Calculated properties

- CsICl2 [R-3m]: r2SCAN+rVV10 ρ_calc 4.01 g/cm^3, E_compound − E_competing phases -52 meV atom⁻¹, cohesive energy per atom 2.60 eV/atom; vs expt.: density 3.86 g/cm³
- LuCuO2 [P6_3/mmc, no. 194]: r2SCAN ρ_calc 7.76 g/cm^3, E_compound − E_competing phases 28 meV atom⁻¹, cohesive energy per atom 6.05 eV/atom
- InNb2NCl2 [P-3m1, no. 164]: PBEsol ρ_calc 5.47 g/cm^3, DOS at the Fermi level 0.65 per eV per atom
- ZrNCl [P4/nmm, no. 129]: r2SCAN ρ_calc 4.39 g/cm^3, E_compound − E_competing phases 201 meV atom⁻¹, cohesive energy per atom 5.83 eV/atom